DFT results

HSE06 run on Hg₄ZnS₅ (space group I4̄m2, #119), uniaxial strain ∥ [100]: -0.5% finished: volume = 24.6 Å³/atom